Relaxed structures from a DFT study of interstitial O near the interface of amorphous HfO2 on amorphous InGa3Zn2O8

They can include metastable forms and reference structures, such as a clean host or a free molecule. Learned potentials proposed many of the starting structures, and made any amorphous part.

A periodic cell (Ga30Hf40In10O161Zn20, charge -2), relaxed in r2SCAN:
261
Lattice="11 0 0 0 11 0 0 0 25.96" pbc="T T T"
O 6.298 8.373 0.01
Ga 0.895 4.827 0.173
O 0.649 1.324 0.378
Ga 1.817 9.352 0.558
O 4.295 10.989 0.668
O 4.523 5.74 0.762
O 0.508 8.079 0.838
O 10.293 5.829 0.933
O 3.453 8.456 0.918
Zn 4.783 1.888 0.99
In 9.746 2.452 1.093
O 7.707 9.962 1.309
Zn 7.298 0.858 1.704
O 1.841 5.514 1.663
O 7.184 5.861 1.709
Zn 7.081 7.975 1.789
In 9.791 9.808 1.819
O 1.051 10.371 1.944
Ga 1.408 1.303 2.128
O 6.23 2.631 2.141
Zn 5.706 4.581 2.096
Ga 4.505 9.786 2.104
O 3.164 2.035 2.18
Ga 0.512 6.771 2.258
O 0.59 3.046 2.372
O 9.018 7.776 2.354
O 9.344 0.867 2.469
In 3.471 6.777 2.472
O 8.905 3.74 2.564
Ga 8.884 5.632 2.556
Zn 2.634 3.85 2.702
O 5.236 8.097 2.869
O 5.773 0.076 2.979
O 1.706 7.865 3.149
O 4.226 4.919 3.388
O 3.346 10.182 3.49
Zn 7.549 2.889 3.644
O 10.586 5.812 3.552
Zn 4.059 1.03 3.725
Ga 1.499 9.679 3.729
Ga 0.141 4.077 3.875
O 10.278 9.664 3.976
O 1.156 0.784 4.056
O 8.172 6.067 4.319
In 10.062 0.816 4.515
O 1.874 4.293 4.546
In 9.039 7.978 4.51
Ga 6.743 10.704 4.482
Ga 5.441 7.931 4.731
O 7.094 8.937 4.694
O 7.994 1.054 4.932
O 3.459 6.932 4.87
O 10.216 2.992 5.032
O 6.543 3.637 5.054
Ga 3.428 5.083 5.169
O 3.657 2.038 5.251
Ga 7.198 5.223 5.597
O 1.568 9.339 5.575
O 5.902 6.503 5.748
O 5.832 0.307 5.954
In 1.863 1.336 6.001
Ga 2.725 8.062 6.109
Zn 5.013 2.992 6.186
O 4.533 8.749 6.315
O 9.693 7.961 6.478
O 10.786 0.397 6.562
Zn 10.976 9.385 6.696
Ga 7.421 1.208 6.787
Ga 10.384 3.464 6.807
O 4.021 4.617 6.849
Ga 4.687 10.446 7.076
O 10.509 5.228 7.228
O 1.023 2.744 7.29
O 7.923 5.212 7.313
O 2.968 0.068 7.354
Zn 5.582 7.265 7.445
O 6.267 2.424 7.532
O 9.059 2.39 7.596
Ga 9.068 6.664 7.638
O 1.969 7.508 7.682
O 8.292 10.813 7.729
Ga 9.875 0.706 8.249
O 7.347 7.724 8.236
Zn 0.88 5.927 8.256
O 5.718 10.467 8.57
O 0.323 9.904 8.657
In 7.618 3.652 8.821
Ga 4.147 4.721 8.839
Ga 7.384 9.521 8.834
O 4.478 6.767 8.929
Ga 2.14 10.408 8.876
Zn 1.769 2.67 8.981
O 3.747 2.881 9.058
Zn 5.417 1.572 9.155
O 10.151 6.94 9.219
Ga 2.773 7.471 9.425
O 5.955 4.759 9.476
O 2.304 5.539 9.545
O 3.403 9.254 9.541
O 7.203 1.896 9.852
O 1.93 0.819 9.983
Ga 10.639 8.75 9.999
O 9.933 1.129 10.093
O 8.882 9.453 10.087
In 6.33 6.726 10.166
O 6.354 8.942 10.487
O 8.757 4.274 10.569
O 1.268 7.915 10.558
O 1.22 3.211 10.724
Ga 4.776 9.965 10.675
O 4.762 0.776 10.776
Ga 9.536 5.953 10.751
Ga 8.26 1.141 11.046
Zn 0.496 0.433 11.167
In 3.299 2.142 11.214
O 8.155 7.02 11.175
O 3.705 4.219 11.377
Ga 1.924 4.919 11.421
O 10.942 5.268 11.698
Ga 7.893 8.981 11.665
O 10.985 9.623 11.829
O 5.281 6.65 11.948
In 10.413 3.09 11.951
O 7.643 10.86 12.21
Zn 7.744 4.151 12.44
O 4.347 9.431 12.375
O 8.464 2.272 12.535
Ga 4.841 5.014 12.53
Ga 1.073 8.083 12.491
O 2.126 6.475 12.705
O 0.152 1.288 12.862
O 2.865 1.256 13.046
O 1.654 4.002 13.132
Zn 5.617 8.178 13.147
O 6.031 3.783 13.16
O 10.568 7.403 13.391
O 7.509 8.441 13.351
Zn 10.313 10.384 13.469
Zn 3.3 10.413 13.577
O 8.792 5.257 13.657
Hf 0.189 5.477 13.853
O 2.078 8.695 14.036
Hf 7.381 0.871 14.118
Hf 1.571 2.327 14.142
O 10.541 3.527 14.23
Zn 8.694 7.192 14.217
O 4.208 5.29 14.275
Hf 3.152 6.977 14.602
O 8.857 10.739 14.704
O 5.639 1.841 14.946
O 4.935 7.916 14.939
O 0.291 10.475 15.112
Hf 5.201 3.796 15.215
O 1.66 5.751 15.255
O 6.216 10.46 15.265
O 8.458 2.135 15.358
O 3.1 2.975 15.503
Hf 8.902 4.181 15.52
O 3.152 10.675 15.491
O 6.934 4.879 15.679
O 10.151 5.809 15.705
O 0.793 1.777 15.953
Hf 9.986 0.83 16.078
O 8.059 7.765 16.057
Hf 1.55 9.402 16.152
Hf 4.771 0.521 16.307
Hf 6.272 8.669 16.337
O 2.751 7.651 16.568
O 0.046 8.014 16.796
Hf 0.722 6.081 17.024
O 0.147 3.949 17.073
Hf 1.961 2.917 17.245
O 5.236 3.921 17.234
O 10.033 10.343 17.504
O 8.525 4.28 17.561
O 5.531 7.143 17.57
O 4.893 9.745 17.609
O 6.128 1.144 17.705
Hf 9.172 8.379 17.698
Hf 6.819 5.476 17.776
O 3.573 1.662 17.858
O 9.598 1.785 17.877
O 7.465 9.526 17.939
O 2.169 9.996 17.938
O 2.276 4.825 18.018
Hf 3.717 8.054 18.381
O 1.122 1.682 18.73
O 8.245 6.757 18.658
Hf 10.087 3.604 18.782
Hf 5.323 2.714 18.87
O 10.803 5.725 18.881
O 1.743 7.491 19.041
Hf 10.195 0.389 19.231
Hf 6.575 10.892 19.262
Hf 2.733 0.391 19.35
O 6.194 4.609 19.499
O 10.148 8.357 19.546
O 3.925 6.397 19.646
O 7.011 2.005 19.867
Hf 1.839 5.586 19.893
O 4.711 0.876 20.017
O 3.47 9.373 20.05
O 8.474 10.741 20.122
O 8.892 4.47 20.197
O 0.838 10.68 20.232
O 0.785 3.874 20.294
O 4.182 3.384 20.439
Hf 9.474 6.433 20.389
O 9.9 2.04 20.454
Hf 0.945 8.681 20.511
O 6.224 9.704 20.946
O 2.423 1.506 21.177
Hf 4.786 5.273 21.151
Hf 7.673 3.248 21.268
O 0.419 6.725 21.288
O 8.102 7.633 21.332
Hf 0.622 2.268 21.463
O 2.712 5.564 21.733
Hf 8.17 9.577 21.817
Hf 4.442 9 21.854
Hf 4.252 1.959 22.012
O 6.661 4.865 22.018
O 5.335 7.133 22.017
O 10.299 9.398 21.965
O 2.338 8.397 22.104
O 6.258 2.118 22.518
O 9.146 5.636 22.456
O 4.295 10.914 22.538
O 8.729 2.762 22.942
O 4.262 3.93 22.905
Hf 7.265 6.634 22.941
Hf 1.677 6.734 23.049
O 0.512 3.429 23.1
O 0.455 0.902 23.223
O 7.201 8.687 23.481
O 8.704 10.728 23.495
Hf 10.704 10.127 23.747
Hf 9.706 4.32 23.835
O 3.204 1.673 24.03
O 0.405 8.186 23.986
O 4.283 8.88 24.028
Hf 7.131 2.193 24.399
O 3.13 6.324 24.408
O 0.341 5.761 24.489
O 5.815 5.935 24.489
Hf 1.297 2.14 24.647
Hf 3.957 10.821 24.56
O 6.102 0.29 24.705
O 8.489 6.613 24.726
Hf 4.168 4.456 24.772
O 8.062 3.933 25.036
O 1.938 10.287 24.959
Hf 7.52 9.923 25.132
O 5.452 2.99 25.407
Hf 10.227 7.328 25.375
Hf 4.649 7.423 25.373
O 10.704 3.476 25.517
O 2.356 3.794 25.468
O 9.625 9.393 25.504
Zn 7.253 5.48 25.811
O 8.238 1.296 25.894

A periodic cell (Ga30Hf40In10O161Zn20, charge +2), relaxed in r2SCAN:
261
Lattice="11 0 0 0 11 0 0 0 25.96" pbc="T T T"
O 6.292 8.42 0.007
Ga 0.895 4.838 0.178
O 0.663 1.337 0.38
Ga 1.818 9.373 0.551
O 4.535 5.745 0.743
O 4.304 10.998 0.657
O 10.303 5.841 0.933
O 0.469 8.13 0.877
O 3.448 8.465 0.901
Zn 4.793 1.894 0.991
In 9.774 2.448 1.098
O 7.725 9.962 1.299
Zn 7.309 0.849 1.711
O 1.852 5.521 1.661
O 7.195 5.867 1.696
Zn 7.096 7.973 1.757
In 9.83 9.792 1.812
O 1.09 10.39 1.951
Ga 1.432 1.307 2.132
O 6.242 2.631 2.149
Zn 5.718 4.585 2.065
Ga 4.515 9.783 2.087
O 3.183 2.044 2.183
Ga 0.535 6.78 2.267
O 8.994 7.778 2.347
O 0.607 3.049 2.375
O 9.35 0.85 2.454
O 8.909 3.737 2.549
Ga 8.903 5.628 2.537
In 3.489 6.776 2.455
Zn 2.652 3.857 2.702
O 5.247 8.091 2.847
O 5.803 0.07 2.967
O 1.738 7.864 3.151
O 4.258 4.918 3.386
O 3.382 10.174 3.498
Zn 7.569 2.879 3.636
O 10.6 5.816 3.55
Zn 4.08 1.024 3.704
Ga 1.535 9.673 3.73
Ga 0.169 4.084 3.879
O 10.303 9.638 3.973
O 1.171 0.772 4.063
O 8.184 6.047 4.303
In 10.077 0.795 4.491
In 9.042 7.963 4.504
Ga 6.745 10.664 4.479
O 1.904 4.291 4.56
Ga 5.434 7.901 4.711
O 7.087 8.9 4.715
O 8.009 1.002 4.923
O 3.474 6.931 4.883
O 10.236 2.979 5.018
O 6.638 3.546 5.144
Ga 3.467 5.082 5.163
O 3.682 1.998 5.255
Ga 7.204 5.208 5.561
O 1.609 9.347 5.592
O 5.871 6.443 5.709
O 5.851 0.276 5.975
In 1.886 1.287 5.992
Ga 2.749 8.056 6.125
Zn 5.048 2.929 6.16
O 4.562 8.726 6.36
O 9.714 7.923 6.473
O 10.782 0.347 6.552
Ga 7.422 1.18 6.747
Zn 10.992 9.341 6.67
Ga 10.413 3.432 6.786
O 4.058 4.545 6.846
Ga 4.713 10.427 7.112
O 1.03 2.686 7.289
O 7.874 5.245 7.308
O 10.475 5.172 7.309
O 3.001 0.064 7.385
Zn 5.641 7.254 7.402
O 9.036 2.359 7.543
O 6.251 2.354 7.603
Ga 9.063 6.665 7.651
O 1.997 7.47 7.702
O 8.249 10.809 7.766
Ga 9.873 0.666 8.179
Zn 0.884 5.923 8.244
O 7.36 7.713 8.223
In 7.653 3.646 8.674
O 0.343 9.831 8.667
O 5.707 10.496 8.661
Ga 4.185 4.695 8.765
Ga 7.385 9.479 8.838
O 4.512 6.688 8.876
Ga 2.147 10.357 8.863
Zn 1.798 2.636 8.965
Zn 5.396 1.612 9.224
O 3.761 2.899 9.19
O 10.135 6.92 9.253
Ga 2.813 7.433 9.429
O 5.973 4.648 9.621
O 2.352 5.499 9.553
O 3.417 9.218 9.568
O 1.914 0.787 9.956
O 9.874 1.078 10.009
Ga 10.65 8.684 9.999
O 7.128 2.07 10.081
O 8.872 9.415 10.11
In 6.23 6.675 10.205
O 8.821 4.18 10.455
O 6.323 8.853 10.477
O 1.313 7.849 10.601
Ga 4.809 9.967 10.642
O 1.163 3.189 10.693
O 4.762 0.794 10.842
Ga 9.476 5.899 10.766
Ga 8.272 0.943 10.989
Zn 0.453 0.347 11.076
O 8.075 6.96 11.13
In 3.177 2.045 11.293
Ga 1.82 4.894 11.315
Zn 7.18 3.505 11.553
O 10.965 5.332 11.653
Ga 7.869 8.866 11.65
In 10.304 3.08 11.817
O 3.439 4.066 11.777
O 10.963 9.554 11.839
O 5.035 6.662 11.938
O 7.544 10.718 12.149
O 4.46 9.499 12.403
O 8.298 2.119 12.488
Ga 1.074 8.049 12.49
Ga 4.689 5.034 12.628
O 10.834 1.206 12.669
O 2.055 6.311 12.827
O 2.58 0.991 12.97
O 6.121 3.96 13.017
Zn 5.596 8.128 13.145
O 8.746 5.465 13.173
O 0.929 3.626 13.321
O 7.506 8.285 13.356
Zn 10.203 10.434 13.405
O 10.579 7.42 13.477
Zn 3.279 10.286 13.613
O 9.306 4.279 13.655
Hf 0.233 5.503 13.839
Hf 7.179 0.831 14.024
O 2.04 8.649 14.034
Hf 1.233 1.846 14.215
Zn 8.706 7.145 14.415
O 4.307 5.216 14.48
O 8.725 10.692 14.618
Hf 3.139 6.93 14.703
O 5.399 1.881 14.794
O 4.9 7.918 14.941
Hf 5.714 3.886 15.113
O 0.394 10.95 15.087
O 6.084 10.495 15.223
O 10.522 2.383 15.283
O 1.637 5.666 15.306
O 8.001 2.103 15.392
O 3.088 10.613 15.515
O 2.454 2.549 15.616
O 10.098 5.684 15.598
O 7.305 4.951 15.659
Hf 9.135 3.869 15.92
Hf 9.639 0.793 16.054
O 7.992 7.752 16.126
Hf 1.411 9.492 16.207
Hf 4.668 0.62 16.279
Hf 6.204 8.739 16.364
O 2.63 7.695 16.566
O 10.945 7.986 16.69
O 0.098 3.943 17.134
O 5.354 3.939 17.091
Hf 0.7 6.119 17.06
Hf 1.974 3.049 17.419
O 10.206 10.313 17.415
O 6.086 1.175 17.643
O 5.492 7.19 17.569
O 4.85 9.786 17.601
Hf 9.143 8.421 17.739
O 9.484 1.799 17.849
O 8.497 4.242 17.764
Hf 6.861 5.588 17.778
O 3.588 1.779 17.904
O 7.499 9.651 17.855
O 2.152 9.996 17.927
O 2.291 4.97 18
Hf 3.657 8.1 18.39
O 1.064 1.602 18.517
O 8.252 6.798 18.689
Hf 5.364 2.792 18.821
Hf 10.106 3.591 18.946
O 10.781 5.722 18.902
O 1.683 7.536 19.027
Hf 10.242 0.388 19.162
Hf 6.591 10.984 19.259
Hf 2.783 0.401 19.35
O 6.172 4.717 19.439
O 10.146 8.403 19.541
O 3.873 6.467 19.67
O 7.03 2.073 19.822
Hf 1.827 5.651 19.938
O 4.75 0.911 19.99
O 3.448 9.427 20.039
O 8.511 10.78 20.079
O 0.892 3.811 20.195
O 0.864 10.735 20.22
O 8.954 4.485 20.332
O 9.991 2.023 20.419
O 4.243 3.422 20.419
Hf 9.48 6.475 20.458
Hf 0.941 8.738 20.554
O 6.242 9.755 20.904
O 2.454 1.55 21.091
Hf 4.777 5.326 21.163
Hf 7.619 3.285 21.312
O 0.424 6.739 21.29
O 8.102 7.678 21.329
Hf 0.654 2.24 21.508
O 2.705 5.579 21.751
Hf 8.184 9.626 21.795
Hf 4.461 9.039 21.852
Hf 4.269 2.001 22.008
O 6.662 4.921 21.999
O 5.337 7.175 22.009
O 10.335 9.414 21.957
O 2.348 8.415 22.091
O 6.266 2.144 22.516
O 9.15 5.73 22.529
O 4.305 10.953 22.52
O 8.746 2.78 22.91
O 4.28 3.965 22.895
Hf 7.261 6.696 22.971
O 0.543 3.457 23.078
Hf 1.685 6.762 23.085
O 0.489 0.921 23.208
O 7.173 8.752 23.445
O 8.732 10.752 23.475
Hf 9.733 4.322 23.819
Hf 10.732 10.143 23.759
O 3.215 1.704 24
O 0.425 8.207 24
O 4.288 8.909 24.011
Hf 7.133 2.215 24.417
O 3.133 6.347 24.416
O 0.336 5.778 24.492
O 5.818 5.968 24.477
Hf 3.966 10.848 24.553
O 6.114 0.318 24.695
Hf 1.319 2.159 24.664
Hf 4.177 4.478 24.779
O 8.442 6.746 24.779
O 1.938 10.317 24.95
O 8.076 3.971 25.001
Hf 7.537 9.949 25.11
O 5.463 3.01 25.41
Hf 10.225 7.347 25.386
Hf 4.648 7.454 25.368
O 10.71 3.481 25.503
O 2.363 3.812 25.463
O 9.643 9.434 25.492
Zn 7.265 5.504 25.796
O 8.233 1.312 25.904

A periodic cell (Ga30Hf40In10O161Zn20, charge +1, net moment 1 μB), relaxed in r2SCAN:
261
Lattice="11 0 0 0 11 0 0 0 25.96" pbc="T T T"
O 6.277 8.433 0.01
Ga 0.896 4.841 0.185
O 0.672 1.339 0.379
Ga 1.825 9.372 0.551
O 4.534 5.744 0.746
O 4.299 10.998 0.66
O 10.304 5.833 0.928
O 0.503 8.107 0.857
O 3.452 8.465 0.913
Zn 4.808 1.889 0.996
In 9.782 2.457 1.099
O 7.744 9.971 1.295
Zn 7.329 0.858 1.707
O 1.854 5.527 1.666
O 7.196 5.868 1.702
Zn 7.101 7.983 1.768
In 9.826 9.809 1.811
O 1.082 10.388 1.94
Ga 1.44 1.309 2.13
O 6.252 2.629 2.141
Zn 5.731 4.581 2.076
Ga 4.521 9.781 2.09
O 3.19 2.044 2.176
Ga 0.531 6.786 2.267
O 9.036 7.778 2.334
O 0.621 3.057 2.365
O 9.368 0.868 2.46
O 8.926 3.743 2.549
Ga 8.906 5.632 2.533
In 3.486 6.777 2.47
Zn 2.658 3.855 2.7
O 5.25 8.089 2.853
O 5.8 0.062 2.964
O 1.73 7.867 3.162
O 4.262 4.914 3.383
O 3.373 10.175 3.487
Zn 7.584 2.878 3.623
O 10.603 5.817 3.55
Zn 4.089 1.02 3.698
Ga 1.526 9.678 3.723
Ga 0.173 4.086 3.87
O 10.325 9.651 3.97
O 1.181 0.78 4.051
O 8.186 6.063 4.295
In 10.089 0.805 4.492
In 9.073 7.965 4.483
Ga 6.759 10.662 4.462
O 1.906 4.297 4.555
Ga 5.466 7.899 4.709
O 7.114 8.9 4.696
O 8.021 0.997 4.92
O 3.482 6.921 4.874
O 10.245 2.979 5.009
O 6.633 3.564 5.104
O 3.692 2.006 5.238
Ga 3.475 5.071 5.158
Ga 7.215 5.208 5.549
O 1.631 9.369 5.589
O 5.884 6.445 5.715
O 5.863 0.264 5.958
In 1.911 1.275 5.98
Zn 5.074 2.916 6.144
Ga 2.773 8.071 6.098
O 4.584 8.724 6.343
O 9.748 7.925 6.447
O 10.809 0.35 6.548
Ga 7.432 1.151 6.746
Zn 0.014 9.349 6.67
Ga 10.437 3.428 6.777
O 4.074 4.534 6.835
Ga 4.742 10.416 7.114
O 1.061 2.687 7.265
O 7.898 5.235 7.289
O 10.498 5.177 7.261
O 3.033 0.07 7.385
Zn 5.665 7.257 7.41
O 9.07 2.353 7.538
O 6.28 2.343 7.576
Ga 9.074 6.67 7.613
O 2.03 7.495 7.682
O 8.287 10.793 7.758
Ga 9.895 0.672 8.175
Zn 0.916 5.949 8.156
O 7.396 7.708 8.204
O 5.758 10.476 8.636
In 7.662 3.625 8.656
Ga 4.211 4.691 8.742
O 0.373 9.841 8.668
Ga 7.407 9.467 8.839
Zn 1.837 2.617 8.939
O 4.541 6.685 8.878
Ga 2.184 10.358 8.864
Zn 5.417 1.572 9.215
O 3.775 2.911 9.212
O 10.176 6.939 9.19
Ga 2.843 7.442 9.416
O 2.37 5.503 9.485
O 3.461 9.22 9.546
O 5.988 4.633 9.603
O 1.945 0.788 9.96
O 9.887 1.063 10.012
Ga 10.679 8.678 9.989
O 7.151 2.062 10.068
O 8.891 9.392 10.115
In 6.261 6.643 10.225
O 8.867 4.166 10.388
O 6.335 8.825 10.481
O 1.093 3.202 10.614
O 1.356 7.87 10.595
Ga 9.523 5.884 10.658
Ga 4.815 9.937 10.703
O 4.783 0.761 10.853
Ga 8.266 0.919 10.982
Zn 0.479 0.325 11.059
O 8.12 6.895 11.135
Ga 1.776 4.885 11.185
In 3.228 2.032 11.287
Zn 7.14 3.447 11.56
O 0.039 5.468 11.588
Ga 7.879 8.826 11.648
In 10.276 3.025 11.717
O 3.318 4.062 11.817
O 10.987 9.54 11.835
O 5.041 6.618 11.928
O 7.549 10.7 12.147
O 4.397 9.417 12.416
O 8.345 2.111 12.465
Ga 1.096 8.064 12.503
O 10.847 1.171 12.648
Ga 4.618 5.017 12.62
O 2.077 6.373 12.87
O 2.588 1.034 12.982
O 5.993 3.87 12.979
O 9.253 4.881 13.115
Zn 5.594 8.089 13.159
O 0.723 3.604 13.301
O 7.504 8.26 13.34
Zn 10.203 10.439 13.378
O 10.549 7.423 13.469
Zn 3.285 10.313 13.616
Hf 0.29 5.524 13.8
O 8.511 4.161 13.934
Hf 7.191 0.801 14.029
O 2.008 8.672 14.095
Hf 1.191 1.833 14.204
Zn 8.884 7.509 14.441
O 4.291 5.226 14.482
O 8.744 10.648 14.612
Hf 3.142 6.958 14.725
O 5.412 1.864 14.819
O 4.918 7.906 14.971
Hf 5.662 3.883 15.134
O 0.398 10.95 15.088
O 6.108 10.474 15.227
O 10.505 2.356 15.317
O 1.661 5.663 15.32
O 8.005 2.026 15.439
O 10.116 5.568 15.542
O 3.086 10.638 15.529
O 2.396 2.604 15.589
O 7.219 4.929 15.794
Hf 9.135 3.817 16.001
Hf 9.636 0.757 16.067
O 8.029 7.774 16.136
Hf 1.421 9.486 16.208
Hf 4.692 0.591 16.291
Hf 6.218 8.719 16.376
O 2.646 7.715 16.587
O 10.93 7.944 16.681
Hf 0.651 6.054 17.032
O 5.248 3.903 17.108
O 0.087 3.91 17.172
Hf 1.986 3.038 17.42
O 10.239 10.289 17.429
O 5.511 7.188 17.599
O 4.866 9.774 17.601
O 6.096 1.167 17.66
O 8.495 4.232 17.835
Hf 6.852 5.576 17.822
Hf 9.156 8.415 17.772
O 3.581 1.746 17.888
O 9.49 1.785 17.862
O 7.518 9.652 17.87
O 2.17 9.984 17.938
O 2.263 4.968 17.996
Hf 3.659 8.101 18.404
O 1.073 1.592 18.53
O 8.251 6.792 18.704
Hf 5.35 2.767 18.833
O 10.781 5.719 18.921
Hf 10.117 3.58 18.991
O 1.698 7.553 19.072
Hf 10.258 0.382 19.171
Hf 6.609 10.982 19.273
Hf 2.788 0.387 19.354
O 6.18 4.671 19.47
O 10.15 8.393 19.566
O 3.875 6.438 19.661
O 7.036 2.061 19.834
Hf 1.827 5.657 19.935
O 4.752 0.909 19.99
O 3.476 9.427 20.052
O 8.528 10.774 20.091
O 0.902 3.807 20.214
O 0.876 10.725 20.232
O 10.009 2.006 20.434
O 4.229 3.414 20.431
O 8.975 4.479 20.385
Hf 9.485 6.474 20.486
Hf 0.943 8.735 20.585
O 6.252 9.761 20.914
O 2.463 1.533 21.104
Hf 4.765 5.32 21.181
Hf 7.594 3.293 21.317
O 0.423 6.733 21.309
O 8.101 7.68 21.339
Hf 0.67 2.23 21.52
O 2.702 5.581 21.754
Hf 8.19 9.628 21.812
Hf 4.474 9.043 21.867
Hf 4.268 2.003 22.026
O 6.655 4.931 22.015
O 5.332 7.176 22.009
O 10.338 9.415 21.971
O 2.357 8.415 22.104
O 6.263 2.147 22.524
O 4.322 10.958 22.531
O 9.149 5.754 22.564
O 8.743 2.784 22.903
O 4.277 3.969 22.908
Hf 7.256 6.708 22.99
O 0.556 3.456 23.08
Hf 1.689 6.759 23.098
O 0.494 0.923 23.218
O 7.156 8.764 23.443
O 8.74 10.747 23.488
Hf 9.742 4.314 23.812
Hf 10.74 10.144 23.776
O 3.221 1.704 24.006
O 0.426 8.205 24
O 4.282 8.91 24.019
Hf 7.144 2.224 24.427
O 3.135 6.346 24.422
O 0.335 5.777 24.493
O 5.818 5.974 24.483
Hf 3.975 10.848 24.563
O 6.124 0.323 24.711
Hf 1.326 2.164 24.671
Hf 4.184 4.484 24.797
O 8.423 6.797 24.803
O 1.941 10.315 24.948
O 8.08 3.994 24.988
Hf 7.541 9.948 25.131
O 5.471 3.014 25.413
Hf 10.227 7.348 25.392
Hf 4.65 7.459 25.385
O 10.715 3.482 25.498
O 2.367 3.816 25.471
O 9.663 9.44 25.501
Zn 7.272 5.519 25.804
O 8.26 1.338 25.89
